Calculated properties

crystal; symmetry; functional; remark; maximum zone-center phonon frequency (no LO-TO splitting) [cm-1]
Rh2LaSbAs; P4/nmm, no. 129; PET-OMat-S (machine-learned potential); without LO-TO splitting; 252
Ag2KRbTe2; P-3m1, no. 164; MACE-MPA-0 (machine-learned potential); without LO-TO splitting; 136
GaIrTiMg; F-43m, no. 216; MACE-MPA-0+D3(BJ) (machine-learned potential); without LO-TO splitting; 367
NiRu4Si5; C2/m, no. 12; PET-OMat-S (machine-learned potential); without LO-TO splitting; 342